Computed values

When a single Rh adatom at an A step (with a square microfacet) of Cu(111) is calculated with transition-state theory on RPBE with r2SCAN+rVV10's prefactor (remark: the same calculation in r2SCAN+rVV10 missed its lab check on barriers; the adatom is metastable, as it's lower once it enters or rearranges the surface; the prefactor is assumed, and may be tenfold off; only a scale, as the barrier is under 3 kT), the exchange rate per path for step descent at 100 °C is 1.1e+11 s⁻¹, the exchange rate per path for step descent at 250 °C is 2.6e+11 s⁻¹ and the exchange rate per path for step descent at 400 °C is 4.2e+11 s⁻¹.